ωB97M-V//ωB97X-D3(BJ) run on gas-phase reaction MoO2Cl2 + HBr → MoO2BrCl + HCl (remark: this method missed its lab check on transition metals' reaction enthalpies) finished: ΔH of reaction at 298 K = -3.7 kJ/mol, Δ_rG(100 °C, 1 bar) = -5.4 kJ/mol, Δ_rG(200 °C, 1 bar) = -5.8 kJ/mol, Δ_rG(300 °C, 1 bar) = -6.2 kJ/mol, Δ_rG(400 °C, 1 bar) = -6.6 kJ/mol
PBE0-D3(BJ)//ωB97X-D3(BJ) run on gas-phase reaction HfF4 + HBr → HfBrF3 + HF (remark: the same calculation in ωB97M-V missed its lab check on transition metals' reaction enthalpies) finished: ΔH of reaction at 298 K = 19.2 kJ/mol